Computed values

KH2PO3S [Cm], biaxially strained by +2% in the (100) plane; DFT (PBEsol); effective mass of electrons: 0.45 m₀
SnSi5C6 [R3]; DFT (PBE); effective mass of electrons: 0.40 m₀
Ba2SrHf3O9 [Cmmm]; DFT (PBEsol); effective mass of electrons: 0.46 m₀
Sc2In3GaN6 [Cm], +1.2% biaxial strain in the (001) plane; DFT-LDA; effective mass of electrons: 0.19 m₀
strontium metaniobate [P4/mmm], biaxially strained by +0.75% in the (001) plane; DFT (PBEsol) (remark: doubtful); effective mass of electrons: 0.39 m₀
CdZnTe2 [P3m1], biaxially strained by -1% in the (0001) plane; GLLB-SC; effective mass of electrons: 0.09 m₀
MgZnSc4O8 [F-43m]; GLLB-SC; effective mass of electrons: 0.57 m₀
LiBGeO4 [I-4], biaxially strained by +1.2% in the (001) plane; r2SCAN+D3(BJ); effective mass of electrons: 0.58 m₀
SnSi2O6 [C2], biaxially strained by -0.8% in the (001) plane; revTPSS; effective mass of electrons: 0.58 m₀
GaAlSb2 [Cm], +4.5% shear deformation between [100] and [010]; RPBE (remark: doubtful); effective mass of electrons: 0.04 m₀
MgCd2ZnTe4 [P3m1]; DFT (PBEsol); effective mass of electrons: 0.09 m₀
Mg2CdO3 [Immm], biaxially strained by -3% in the (001) plane; DFT (PBEsol); effective mass of electrons: 0.27 m₀
alpha-iron(III) fluoride, +2.25% shear deformation between [11-20] and [1-100]; DFT (PBEsol) (remark: doubtful); effective mass of electrons: 5.17 m₀
B2CS [R3m]; revPBE; effective mass of electrons: 0.37 m₀
YIn2N3 [Immm]; DFT (PBE) (remark: doubtful: the gap is so narrow that the bands may be inverted); effective mass of electrons: 0.08 m₀
LaYNb2O8 [I-4]; RPBE (remark: doubtful); effective mass of electrons: 3.45 m₀